{"formula": "AlB₄N₅", "sg": "#119", "case": "-0.75% (001) biaxial strain", "xc": "PBEsol", "E_strained − E_unstrained [meV atom⁻¹]": 1.714, "mean in-plane stress (negative in compression) [GPa]": -5.550}
{"formula": "In₂Te₅", "sg": "#12", "case": "uniaxial strain ε = +2.25% along [010]", "xc": "LDA", "E_strained − E_unstrained [meV atom⁻¹]": 2.361, "uniaxial stress σ (positive in tension) [GPa]": 1.044}
{"formula": "ZrMo₂O₈", "sg": "#15", "case": "uniaxial strain ε = -1% along [100]", "xc": "r2SCAN", "E_strained − E_unstrained [meV atom⁻¹]": 0.388, "uniaxial stress σ (positive in tension) [GPa]": -0.931}
{"formula": "Hf₂Zr₂S₃Se₅", "sg": "#156", "case": "+1.5% (0001) biaxial strain", "xc": "rVV10", "E_strained − E_unstrained [meV atom⁻¹]": 4.654, "mean in-plane stress (negative in compression) [GPa]": 1.961}
{"formula": "Hf₂MoSiC₄", "sg": "#156", "case": "uniaxial strain ε = +2.25% along [1-100]", "xc": "PET-OMAD-S (machine-learned potential)", "E_strained − E_unstrained [meV atom⁻¹]": 3.152, "uniaxial stress σ (positive in tension) [GPa]": 3.383}
{"formula": "ordered Ba₀.₅Sr₀.₅Bi₅", "sg": "#12", "case": "under +6.75% shear between [010] and [100]", "xc": "PET-OMat-S (machine-learned potential)", "remark": "doubtful: it relaxed to a cell whose proportions differ from the given one's by over 8%", "E_strained − E_unstrained [meV atom⁻¹]": 6.102, "shear stress component [GPa]": 0.937}
{"formula": "ordered Hf₀.₅Zr₀.₅O₂", "sg": "#7", "case": "+1% (001) biaxial strain", "xc": "PET-OMat-S+D3(BJ) (machine-learned potential)", "E_strained − E_unstrained [meV atom⁻¹]": 3.001, "mean in-plane stress (negative in compression) [GPa]": 4.277}
{"formula": "SnSSe", "sg": "#109", "case": "uniaxial strain ε = +1.5% along [110]", "xc": "BLYP", "E_strained − E_unstrained [meV atom⁻¹]": 0.568, "uniaxial stress σ (positive in tension) [GPa]": 0.470}
{"formula": "ordered Al₀.₂₅Ga₀.₇₅P", "sg": "#156", "case": "under +1.8% shear between [0001] and [1-100]", "xc": "GFN1-xTB (tight binding)", "E_strained − E_unstrained [meV atom⁻¹]": 0.683, "shear stress component [GPa]": 0.555}
{"formula": "CdZn2Te3", "sg": "Cc", "case": "+0.75% biaxial strain in the (001) plane", "xc": "PBEsol", "E_strained − E_unstrained [meV atom⁻¹]": 0.960, "mean in-plane stress (negative in compression) [GPa]": 0.682}
{"formula": "Na2Ga2O2SSe", "sg": "Pm", "case": "+1% biaxial strain in the (001) plane", "xc": "MACE-MPA-0 (machine-learned potential)", "E_strained − E_unstrained [meV atom⁻¹]": 1.048, "mean in-plane stress (negative in compression) [GPa]": 0.840}
{"formula": "TiSiO₄", "sg": "#65", "case": "under +4.5% shear between [010] and [001]", "xc": "PBEsol", "E_strained − E_unstrained [meV atom⁻¹]": 7.093, "shear stress component [GPa]": 5.519}
{"formula": "Rb₂H₂Te", "sg": "#15", "case": "-0.8% (100) biaxial strain", "xc": "mBEEF", "E_strained − E_unstrained [meV atom⁻¹]": 0.793, "mean in-plane stress (negative in compression) [GPa]": 0.027}
{"formula": "InGa₂N₃", "sg": "#156", "case": "+2.4% (0001) biaxial strain", "xc": "PBEsol", "E_strained − E_unstrained [meV atom⁻¹]": 14.08, "mean in-plane stress (negative in compression) [GPa]": 7.622}
{"formula": "Si₃C", "sg": "#115", "case": "-0.8% (001) biaxial strain", "xc": "r2SCAN", "E_strained − E_unstrained [meV atom⁻¹]": 1.545, "mean in-plane stress (negative in compression) [GPa]": -2.035}
{"formula": "B3 MgTe", "case": "-3% (111) biaxial strain", "xc": "PET-OMAD-S (machine-learned potential)", "E_strained − E_unstrained [meV atom⁻¹]": 10.80, "mean in-plane stress (negative in compression) [GPa]": -1.851}